First-principles data

[r2SCAN] an O vacancy in amorphous InGaZnO4 of low density (5.53 g/cm³), mean over samples, Fermi level at the conduction band minimum, against ½O2 (remark: a learned potential made the glass; not checked against measurements): formation energy at the most stable site (charge +2) = 2.27 eV, formation energy at the most stable site (charge 0) = 2.68 eV